First-principles data

In3Al2As4Sb (R3m), on the lattice of Ga3Al2As4Sb
functional: r²SCAN+SOC
density of states within about 0.2 eV of the Fermi energy: 0.040 states/eV per atom

RhPt3 (P4/mmm)
functional: HSEsol
density of states within about 0.2 eV of the Fermi energy: 1.162 states/eV per atom
Fermi velocity averaged over the Fermi surface: 4.375 10⁵ m/s

K₂BiRuO₆ (Fm3̄m, no. 225)
functional: TM
density of states within about 0.2 eV of the Fermi energy: 0.545 states/eV per atom
degree of spin polarisation around EF: 77.71 %
largest atomic spin magnetic moment: 0.792 Bohr magnetons

HfPtS₃Te (P3m1, no. 156)
functional: DFT (PBEsol)
density of states within about 0.2 eV of the Fermi energy: 0.168 states/eV per atom

delafossite PdCoO₂ (R3̄m, no. 166), ε_biax = +1.2% in the (0001) plane
functional: DFT (PBEsol)
density of states within about 0.2 eV of the Fermi energy: 0.169 states/eV per atom
Fermi velocity averaged over the Fermi surface: 5.111 10⁵ m/s
energy difference ΔE with respect to the unstrained lattice: 3.450 meV per atom
average of the two in-plane principal stresses (tension taken as positive): 4.427 GPa

Ti₄Mo₃Pt (Pmmm, no. 47)
functional: r2SCAN meta-GGA
density of states within about 0.2 eV of the Fermi energy: 1.021 states/eV per atom

KSi (P3m1)
functional: DFT-LDA
density of states within about 0.2 eV of the Fermi energy: 0.353 states/eV per atom
Fermi velocity averaged over the Fermi surface: 3.543 10⁵ m/s

CaPtSiGe₂ (I4mm, no. 107)
functional: MS0
density of states within about 0.2 eV of the Fermi energy: 0.316 states/eV per atom

GeTe₂ (I4/mmm, no. 139)
functional: r²SCAN+SOC
remark: doubtful
density of states within about 0.2 eV of the Fermi energy: 0.408 states/eV per atom

IrAg2In3 (P2/m)
functional: HSE12s
density of states within about 0.2 eV of the Fermi energy: 0.310 states/eV per atom

VRh (Cmmm, no. 65), ε_biax = +1.5% in the (100) plane
functional: HSE06 hybrid DFT
density of states within about 0.2 eV of the Fermi energy: 0.218 states/eV per atom
Fermi velocity averaged over the Fermi surface: 4.414 10⁵ m/s
energy difference ΔE with respect to the unstrained lattice: 8.608 meV per atom
average of the two in-plane principal stresses (tension taken as positive): 6.907 GPa

Ti₃In (I4/mmm, no. 139), +2% [001] uniaxial strain, lateral dimensions fixed
functional: DFT-LDA
density of states within about 0.2 eV of the Fermi energy: 0.958 states/eV per atom
Fermi velocity averaged over the Fermi surface: 2.484 10⁵ m/s
energy difference ΔE with respect to the unstrained lattice: 2.508 meV per atom
uniaxial stress (tension positive): 3.623 GPa

PtAg₃ (Pm3̄m, no. 221), P = 2 GPa
functional: OFR2
remark: doubtful
density of states within about 0.2 eV of the Fermi energy: 0.278 states/eV per atom

fluorite-type CoSi₂ (Fm3̄m, no. 225), ε_biax = +2% in the (111) plane
functional: DFT-LDA
density of states within about 0.2 eV of the Fermi energy: 0.350 states/eV per atom
Fermi velocity averaged over the Fermi surface: 7.305 10⁵ m/s
intraband plasma frequency ωp (isotropic average): 6.408 eV
in-plane Drude plasma frequency: 6.357 eV
free-carrier plasma energy in the c direction: 6.508 eV
direction-averaged ρλ: 9.332 10⁻¹⁶ Ω m²
experimental value: unstrained CoSi2 (Fm-3m): plasma energy = 5.8 eV (optical)

Li₂CdIn (F4̄3m, no. 216)
functional: WC
density of states within about 0.2 eV of the Fermi energy: 0.261 states/eV per atom
Fermi velocity averaged over the Fermi surface: 10.73 10⁵ m/s

Y₂AgCu₃ (P4mm, no. 99)
functional: HSE06 hybrid DFT
density of states within about 0.2 eV of the Fermi energy: 0.273 states/eV per atom